Simulation summary

orthorhombic Ta₃W₂Mo₃ (Immm, No. 71); DFT-PBEsol; average DOS within approximately ±0.2 eV of the Fermi level 0.450 states/eV per atom; polycrystalline shear modulus in the Voigt-Reuss-Hill approximation 119.9 GPa; VRH-averaged elastic modulus E 312.6 GPa; isotropic Poisson ratio (VRH) 0.304; longitudinal wave velocity of the polycrystalline aggregate 5.256 km/s; S-wave velocity of the polycrystalline material 2.790 km/s
tetragonal ScZrN₂ (P4/mmm, No. 123), (110) slab, 6.8 Å slab; DFT-HSE06; average DOS within approximately ±0.2 eV of the Fermi level 0.172 states/eV per atom
tetragonal FeAu₄ (I4/mmm, No. 139), (001) slab, 9.9 Å slab; DFT-PBEsol; average DOS within approximately ±0.2 eV of the Fermi level 0.506 states/eV per atom; degree of spin polarisation around E_F -39.84 %; largest atomic spin magnetic moment 2.960 Bohr magnetons
hexagonal Au₂Ga₂Sn (P6₃/mmc, No. 194), (0001) slab, 6.4 Å slab; DFT-PBEsol (remark: doubtful); average DOS within approximately ±0.2 eV of the Fermi level 0.573 states/eV per atom
tetragonal HfZr₄C₄N (I4/mmm, No. 139), (110) slab, 9.3 Å slab; r2SCAN+D3(BJ)+SOC; average DOS within approximately ±0.2 eV of the Fermi level 0.157 states/eV per atom
tetragonal FeCo₅Ga₄ (P4/mmm, No. 123), (110) slab, 4.0 Å slab; DFT-r2SCAN; average DOS within approximately ±0.2 eV of the Fermi level 0.556 states/eV per atom; degree of spin polarisation around E_F -53.13 %; largest atomic spin magnetic moment 3.088 Bohr magnetons
hexagonal Sc₆IrAs₂ (P6̄2m, No. 189), (101̄0) slab, 6.3 Å slab; r2SCAN+D3(BJ)-ATM+SOC; average DOS within approximately ±0.2 eV of the Fermi level 0.939 states/eV per atom
NbPd, (101) film, about 9 Å thick ({111} on the underlying cubic axes); HSEsol; average DOS within approximately ±0.2 eV of the Fermi level 0.644 states/eV per atom
monoclinic LaPdCuSn₂ (P2₁/m, No. 11); DFT-HSE06; average DOS within approximately ±0.2 eV of the Fermi level 0.353 states/eV per atom
Sr2MgAu, (110) film, about 8 Å thick (on the ordered crystal's own axes), with Ag for the outermost Au; WC (remark: doubtful); average DOS within approximately ±0.2 eV of the Fermi level 0.874 states/eV per atom
orthorhombic LaRu₂GeN (Cmcm, No. 63), (100) slab, 5.9 Å slab; EV93; average DOS within approximately ±0.2 eV of the Fermi level 0.703 states/eV per atom
orthorhombic Hf₅TaRu₆ (Immm, No. 71), (001) slab, 13.6 Å slab; DFT-HSE06 (remark: doubtful); average DOS within approximately ±0.2 eV of the Fermi level 0.386 states/eV per atom